Crystal & Space group & Method & Remark & E$_{mix}$ (ref. Cs$_{2}$RhBr$_{5}$ and Cs$_{2}$IrBr$_{5}$, both P4/mmm) [meV per atom] \\
\hline
Cs4IrRhBr10 & I4/mmm & BEEF-vdW & doubtful: it includes the strain energy of another functional's geometry & -2.786 \\